Simulation summary

| Crystal | Symmetry | Case | Functional | Remark | Result |
|---|---|---|---|---|---|
| Bi2GaTl | P4/mmm | on the lattice of TlInBi2 | PBEsol | doubtful: the k-mesh, or the interpolation on it, may be too coarse | mean density of states in a window of roughly ±0.2 eV centred on E_F 0.509 states/eV per atom; Fermi velocity averaged over the Fermi surface 6.658 10⁵ m/s |
| Ta4Ti3C7 | Cm | -3% biaxial strain in the (001) plane, other dimensions held | PBEsol | - | average nearest-neighbor distance ⟨d_NN⟩ 2.110 Å; shortest C–X distance (X in the first shell) 2.077 Å; longest C–X distance (X = first-shell neighbor) 2.200 Å |
| AgF6VZn | P-31c | - | r²SCAN | - | maximum site-projected spin moment 1.850 Bohr magnetons |
| α-GeTe | R3m | +1.6% biaxial strain in the (11-20) plane, other dimensions held | PET-OMat-S (machine-learned potential) | - | E_strained − E_unstrained 2.965 meV/atom; average in-plane stress (σ_xx + σ_yy)/2 (tensile > 0) 1.022 GPa |